{"compound": "rhombohedral FrSbO3", "space_group": "R-3, rhombohedral", "method": "r2SCAN+rVV10", "effective mass of conduction electrons within the a–b plane [m_e]": 0.34, "electron effective mass along c [m_e]": 0.42}
{"compound": "orthorhombic LaNiAuAl5", "space_group": "Imm2, orthorhombic", "method": "r²SCAN", "σ_abs/V for a small spherical nanoparticle in water at λ = 400–700 nm [μm²/μm³]": 12, "σ_abs/V for a small spherical nanoparticle in water at λ = 700–1350 nm [μm²/μm³]": 4.6}